Simulation summary

Task: estimate the r2SCAN result for In2IrO6 in P42/mnm.
Answer: energy gain ΔE of the lowest spin order identified, collinear or noncollinear, vs. the candidate's own order 0.0 meV per magnetic atom, energy gain of noncollinear order at fixed geometry 0.0 meV per magnetic atom, stabilisation energy of non-collinear magnetic order with respect to the lowest-energy collinear order 0.0 meV per magnetic atom, noncoplanar stabilization energy relative to the most stable coplanar or collinear spin configuration 0.0 meV per magnetic atom, energy gain of the most stable spin configuration, collinear or otherwise, over ferromagnetic alignment 18 meV per magnetic atom and net magnetization after relaxing the spin orientations 0.00 T

Task: estimate the r2SCAN+rVV10 result for Fe2NbSb in P2_1/c.
Answer: E_form 0.14 eV atom⁻¹

Q: What does r2SCAN give for Ru2Cu4Si in Cm?
A: The cell volume per atom is 12.1 A^3/atom.

Task: estimate the r2SCAN result for Ca3TiO5 in P4/mbm.
Answer: volumetric mass density 3.57 g/cm³, signed distance to the hull of all other phases (positive above) 56 meV/atom and cohesive energy 6.09 eV atom⁻¹